Task: estimate the DD-RSH-CAM result for a Ti_i center in HfTi3O8 (P-1, No. 2).
Answer: E_CBM - E(3+/2+) 1.06 eV

Q: What does DD-RSH-CAM give for interstitial H in BaTiO3 (Amm2) (remark: further charges may be stable; By its imaginary polar vibration the perfect crystal would distort at 0 K, and these numbers are for the undistorted form)?
A: The E_CBM - E(+/0) is 1.28 eV.

Q: What does r2SCAN with HSE06 band edges give for interstitial N in Ga7BN8 (Cm) (remark: further charges may be stable)?
A: The E_CBM - E(−/3−) is 0.18 eV.

Task: estimate the DFT-HSE06 result for a Ta_In center in glassy In0.1429Ga0.1429Zn0.1429O0.5714 (site-to-site average) (remark: this method failed its lab check; a learned potential made the glass; only 1 of 6 sites gave a value).
Answer: E_CBM - E(+/0) -0.02 eV

Q: What does DD-RSH-CAM give for a H_i center in LiTiF5 (C2/c, No. 15)?
A: The E_CBM - E(+/0) is 2.67 eV and the E_CBM - E(0/−) is 0.88 eV.

Q: What does r2SCAN with HSE06 band edges give for a Te_Sb center in Ca3SbBO3 (P63/mmc, No. 194)?
A: The E_CBM - E(+/0) is 0.24 eV.